First-principles data

the InNaS2(01-12) surface in R-3m (terminated by S over NaIn) was studied in r2SCAN, where its surface energy equals 0.67 J/m2. Within r²SCAN+rVV10, the Zn2CaSb2(10-12) surface in P-3m1 (terminated by half a plane of Ca over Zn) is found to have a surface energy of 0.68 J/m2. Within r2SCAN, the Ca4N2S(130) surface in Cmcm (terminated by CaS over 2 Ca) is found to have a surface energy of 0.62 J/m2. the Sr3RuC3N3(10-10) surface in P63/m (terminated by N over Sr) was studied in r2SCAN, where its surface energy equals 0.56 J/m2. The (112) surface of BaPtZnSn2 in P4/nmm (ending in Pt over Sn) was studied in r2SCAN, where its surface energy equals 0.75 J/m2. the AlPdYb(100) surface in Pnma (terminated by Yb over Al) was studied in r2SCAN, where its surface energy equals 1.29 J/m2. the Pd5SbAs(112) surface in P4/mmm (terminated by 2 Pd over PdSbAs) was studied in r2SCAN, where its surface energy equals 0.97 J/m2. the antiperovskite RhFe3N(111) surface in Pm-3m (terminated by half a plane of N over Fe3Rh) was studied in r2SCAN, where its surface energy equals 2.09 J/m2. the ordered Sn0.75Ge0.25O2(001) surface in Immm (terminated by 2 O over Sn3GeO4) was studied in r2SCAN, where its surface energy equals 1.26 J/m2. Within r2SCAN, the Ga7Pd3(110) surface in Im-3m (terminated by half a plane of Ga over Pd) is found to have a surface energy of 1.08 J/m2. Within r2SCAN, the Pd4Se(102) surface in P-421c (terminated by Pd over Se) is found to have a surface energy of 1.12 J/m2. Within r2SCAN, the NpCuKS3(010) surface in Cmcm (terminated by K over 2 S) is found to have a surface energy of 0.44 J/m2. the Sn3Ca(100) surface in Pm-3m (terminated by half a plane of Sn over CaSn) was studied in r2SCAN, where its surface energy equals 0.60 J/m2. the PdPS(100) surface in Pbcn (terminated by S over Pd) was studied in r²SCAN+rVV10, where its surface energy equals 0.24 J/m2. Within r2SCAN, the Hg2Rb(001) surface in Imma (terminated by Rb over 2 Hg) is found to have a surface energy of 0.25 J/m2. the MnCeSi2(150) surface in Cmcm (terminated by Mn over 2 Si) was studied in r2SCAN, where its surface energy equals 1.14 J/m2.